First-principles data

r²SCAN gives V_Si on Si-terminated C40-NbSi2(10-10) (surface atoms displaced to the lowest-energy structure found in the as-cut cell) (remark: not checked against measurements) an E_f,eff (300 °C, stoichiometric bulk reference) of 0.36 eV.
B2GP-PLYP-D3(BJ)//ωB97X-D3(BJ) predicts that the gas-phase dissociative ionization e⁻ + BEtCl → BCl + C2H5⁺ + 2 e⁻ (remark: not checked against measurements) has a 0 K thermochemical threshold energy of 10.77 eV.
r2SCAN+rVV10//rev-vdW-DF2 gives Ni(Me-amd) adsorbed on Al/Ni-terminated NiAl(110) precovered with 12.8 Al per nm² (0.94 nm² cell, Me-amd: N,N'-dimethylacetamidinate) (remark: the same calculation in rev-vdW-DF2 missed its lab check on clean surfaces) a formation energy (reference phases: Ni(s), CH4(g), NH3(g), H2(g)) of 2.64 eV and a weakening of adsorption relative to the clean surface (positive if weaker) of -1.95 eV.
ωB97M-V/SMD//B3LYP-D4 gives the aqueous cleavage of the Hf-O bond of Hf(OH)3-OTi(OH)3 (a cluster model of doped or mixed HfO2) by HF (plus 3 explicit H2O, etchant conc. 1 M, route beginning with attachment of the incoming group to the metal) (remark: this method missed its lab check; includes the metal's uptake of water; the metal may hold too few waters; forms with a further bridge, which can be much lower, were left out) a ΔG of the product complex vs. separated reactants (25 °C) of -68.6 kJ/mol.
rev-vdW-DF2//r2SCAN+rVV10 predicts that the reaction O-H* + AlMe3 → O-AlMe2* + CH4 (AlMe3 = trimethylaluminium) on amorphous Al2O3 with 7.2 OH per nm² (1.11 nm² cell) (remark: r2SCAN+rVV10 missed its lab check on barriers; a lower path may exist; one patch of a glass that a learned potential made; the slab has a lower form) has a TS energy relative to separated reactants of -1.31 eV.
transition-state theory on r2SCAN+rVV10 (no better than guessing on published processes) predicts that the initial uptake of tricarbonyl(cycloheptatriene)molybdenum after the inhibitor (dimethylamino)trimethylsilane (100 Pa; a layer with a one-molecule gap in each cell wherever it stays) on clean Mo(110) surface versus an a-SiO2 surface with 4.1 OH groups per nm² (precursor gas at 10 Pa) (remark: this method missed its lab check on sticking probabilities; first steps on ideal surfaces, not a film's selectivity; one patch of a glass that a learned potential made; the limits are for a further step that takes 1 s or no time; the slab has a lower form; this approach missed its lab check on selectivity; uptake on Mo(110) may be too high; uptake on SiO2 is rough) has a lower limit of log_10[R_uptake(Mo(110))/R_uptake(SiO2)] at 150 °C of 13.4, a lower limit of log_10[R_uptake(Mo(110))/R_uptake(SiO2)] at 250 °C of 11.9, an upper end of the range of log10(rate on Mo(110) / rate on SiO2) for uptake at 150 °C of 16.3 and an upper end of the range of log10(rate on Mo(110) / rate on SiO2) for uptake at 250 °C of 16.6.
LDA on r2SCAN+rVV10 geometries gives the Al(111)/wz-Al0.67Sc0.33N(0001)/Al(111) heterostructure under short-circuit conditions (8 cation planes thick, ordered alloy with zigzag chains of the rarer cation, fcc Al strained to fit the film, abrupt single-domain model, with 1/3 O added for each outermost cation at its top interface, polarized away from the top interface) (remark: not checked against measurements; an electrode reconstructed) an electric field in the film perpendicular to the interfaces (positive in the polarisation direction) of -4.7 MV/cm.
HSE06 gives an O vacancy in a stack of amorphous Al2O3 between TiN(001) electrodes (3.8 Å from the electrode's outer plane at interface 1, in the amorphous Al2O3, at a site bonded to 3 Al, 8.6×10¹³ per cm²) (remark: one site in one model; unstable Bader basins) a number of electrons transferred from the defect to the electrode (Bader) of 0.01.
HSE06-D3(BJ)//r2SCAN+rVV10 predicts that the reaction O-SiH2(NEt2)* + NH2 → O-SiH2(NEtCHMe)* + NH3 (hydrogen abstraction by a radical; following O-H* + SiH2(NEt2)2 → O-SiH2(NEt2)* + HNEt2; the grafted Si is bonded to one O of the surface) on SiO2(101) (α-cristobalite, 4.9 single silanols/nm²) (1.63 nm² supercell) (remark: not checked against measurements) has a final-state energy with the by-product desorbed, referenced to the isolated reactants of -0.70 eV, a reaction energy from isolated reactants to adsorbed products (before desorption) of -0.85 eV and a desorption energy E_des of the gaseous product of 0.16 eV.
PBEsol on HSE06 geometries gives a pair made of interstitial O and interstitial O in monoclinic ZrO2 (charge +1, spin 1/2, about C1 symmetry, nucleus: Zr with 8 O at 2.10 to 2.28 Å, 2.22 Å from the atom with the most spin) a Voronoi spin population of the atom of -0.009 electrons.
RPBE on rescaled r2SCAN geometries gives a substrate-free layer, 0.75 nm thick, parallel to the (101) plane of Al2Cu (I4/mcm, No. 140) (12 atomic planes, both surfaces ending in Al 0.34 Å above the adjacent Cu plane as cut, ordered H overlayer adsorbed on the upper surface at a coverage of 4.3 atoms nm⁻²) (remark: this method missed its lab check on elements' work functions) an average work function of the top and bottom surfaces of 4.33 eV.
DD-PBE0 predicts that fluorine incorporated in place of oxygen in an amorphous In-Ga-O network (In-to-Ga ratio of 2 to 1) (O site originally coordinated by two Ga at 1.92 and 1.93 Å and two In at 2.12 and 2.17 Å) (remark: a learned potential made the glass; not checked against measurements; one site in one model) has a reaction energy for filling the oxygen vacancy with ½F2 (charge state 0 → +1, Fermi level at the CBM, negative if favorable) of -4.55 eV and a reaction energy for filling the oxygen vacancy with ½F2 (charge state +2 → +1, Fermi level at the CBM, negative if favorable) of -4.70 eV.
LAK on r2SCAN geometries gives an In atom (bonded to 5 O; 3.38 Å from the defect) at interstitial H (charge -1; as H on metal; nearest metals Zn at 1.6 Å, Zn at 1.7 Å, In at 3.2 Å, In at 3.4 Å and Zn at 3.4 Å) in InGaZnO4 in a low-density amorphous state at 5.53 g/cm³ (remark: such values missed their lab check, which had only other elements; a learned potential made the glass; usually not the lowest form at this charge) a ¹¹⁵In NMR quadrupolar coupling parameter C_Q of 292 MHz.
r2SCAN+rVV10 predicts that the etch reaction LaF3(s) + 2 H(Me2amd)(g) → LaF(Me2amd)2(g) + 2 HF(g) (Me2amd = N,N'-dimethylacetamidinate) of LaF3 bulk (P-3c1) has an overall reaction energy per removed atom of 5.59 eV.
PBEsol gives Cu5Lu (F-43m, No. 216) (geometry optimized at the r²SCAN level) a mean Fermi velocity v_F of 4.13 ×10⁵ m/s.
r2SCAN+rVV10 gives polar orthorhombic (Pca21) Hf0.5Zr0.5O2 with Fe on 12.5% of the cation sites and compensating vacancies on 3.12% of the O sites (stress-free, one quasi-random Hf14Zr14Fe4O62 cell) a volume/cation of 33.31 Å³, a mean polar displacement of the anions from their fluorite sites of 0.257 Å and a net spin magnetic moment of the simulation cell, parallel initial spins of 20 μ_B.
r2SCAN molecular dynamics gives a primary Si recoil in SiGe (F-43m, No. 216) (144-atom cell, T = 0 K, struck atom bound to 4 Ge atoms, initial momentum tilted about 3° from [110] and 38° from the direction of a bonding partner, Si atom 3.9 Å forward along the recoil axis at a lateral offset of 0.2 Å) (remark: not checked against measurements) a stored energy of the relaxed damage for a recoil energy of 20.6 eV of 6.88 eV.
ωB97X-D3(BJ) predicts that gaseous GeCl(NMe2)⁻ (doublet, anion of: chloro(dimethylamido)germanium) has a charge on the Ge atom from Hirshfeld population analysis (HPA) of -0.17 e, a charge on the Cl atom from Hirshfeld population analysis (HPA) of -0.43 e, a sum of Hirshfeld atomic charges in the dimethylamido ligand of -0.40 e, a Hirshfeld spin population ρ_spin(Ge) of 0.82, a Hirshfeld spin population ρ_spin(Cl) of 0.06 and a NMe2 Hirshfeld spin population of 0.12.
harmonic transition-state theory on r2SCAN+rVV10//rev-vdW-DF2 gives the reaction CH3C(CH)CH* → CH3CCH* + CH* on Al/Ir-terminated IrAl(110) (remark: the same calculation in rev-vdW-DF2 missed its lab check on barriers) a log10 k_f(200 °C) in s⁻¹ of -0.2, a log10 k_f(300 °C) in s⁻¹ of 2.0, a log10 k_f(400 °C) in s⁻¹ of 3.5 and a log10(k_rev/s⁻¹) at 300 °C, per site at unit coverages of 0.7.
HSE06 on r2SCAN geometries predicts that an O atom (bonded to 1 Ga and 3 Zn; 2.80 Å from the defect) at an O vacancy holding one H (charge -1; as H on metal; the missing O was bonded to 2 Ga and 1 Zn; nearest metals Zn at 1.6 Å, Ga at 1.8 Å, Zn at 3.0 Å, Ga at 3.2 Å and Zn at 3.3 Å) in amorphous Ga-Zn oxide (Ga:Zn = 1:2) (remark: such values missed their lab check; a learned potential made the glass; metals trap two of the electrons, and in HSE06 such forms are almost never as stable as charge +1) has a ¹⁷O C_Q of -2.18 MHz.
r2SCAN+rVV10 predicts that the reaction Ru(dmbd)(CO)3 → Ru(dmbd)(CO)2* + CO* (Ru(dmbd)(CO)3 = tricarbonyl(2,3-dimethylbutadiene)ruthenium) at a full inhibitor layer of pyridine (bound by pyridine → pyridine*; 2.5 per nm²), less one molecule per cell, on bare Ru(0001) (1.57 nm² cell) (remark: an unconfirmed saddle) has a shorter of the two Ru-C distances involved in the reaction at the transition state of 2.28 Å, a reacting Ru-C distance at the transition state (longer of two) of 2.44 Å and a reacting Ru–Ru distance in the transition state of 2.77 Å.
transition-state theory on rev-vdW-DF2//r2SCAN+rVV10 predicts that MoO2Cl2 adsorbed on a full inhibitor layer of butanoic acid (bound by nPrCOOH + NH2* → C4H7O2* + NH3; 4.3 per nm²) on amorphous Si3N4 with 4.3 NH2 and 4.3 NH per nm² (1.16 nm² cell, gas at 10 Pa) (remark: not checked against measurements; one patch of a glass that a learned potential made; the slab has a lower form; with estimated vibrations) has a log10 θ_mol,eq (fractional, non-reactive) at 400 °C of -7.8.
r2SCAN+rVV10//rev-vdW-DF2 predicts that C2H2(ads) → CHC(ads) + H(ads) on TiSi(210) (Si termination, b < c < a setting) (remark: the same calculation in rev-vdW-DF2 missed its lab check) has an E_TS − E_IS, with the adsorbed reactant as initial state of 1.46 eV and a transition-state energy relative to the gas-phase reactant of -1.27 eV.
r2SCAN-D4//ωB97X-D3(BJ) gives dissociative ionization of gaseous Se(SH) to Se + SH⁺ + 2 e⁻ by electron impact (remark: not checked against measurements) a 0 K thermochemical threshold energy of 13.23 eV.